Compound	Symmetry	Case	Functional	Remark	E_form [eV]
La2BiSbTe2	P-4m2	neutral Bi-on-Te antisite, 24-atom cell, from the pure elements	PBEsol	-	1.89
monoclinic K₂S₂O₅	P2₁/m	neutral K vacancy (site 2 of 2), 36-atom cell, from the pure elements	PBEsol	-	4.04
monoclinic ordered GaTe₀.₃₇₅Se₀.₆₂₅	Cm	neutral interstitial Cu atom, 32-atom cell, from the pure elements	rVV10	-	1.48
tetragonal ordered Hf₀.₅Ti₀.₅In₀.₅Al₀.₅	P4mm	neutral Ti antisite on the Hf site, 32-atom cell, from the pure elements	PET-OMAD-S (machine-learned potential)	-	0.00
Sc5CSe4	I4/m	neutral C interstitial, 30-atom cell, from the pure elements	r2SCAN+rVV10	-	-0.73
rhombohedral AlFeRuMn	R3m	neutral Mn vacancy, 32-atom cell, from the pure elements	HSE06	doubtful: it includes the strain energy of another functional's geometry	1.06
trigonal ordered TaSnS₃.₅Se₀.₅	P3m1	neutral S antisite on the Sn site (site 2 of 2), 48-atom cell, from the pure elements	optB88-vdW	doubtful: it includes the strain energy of another functional's geometry	1.75
orthorhombic MoW₆Ta₅	Immm	neutral Ta antisite on the W site (next to 1 Mo and 7 Ta), 24-atom cell, from the pure elements	r2SCAN	-	0.22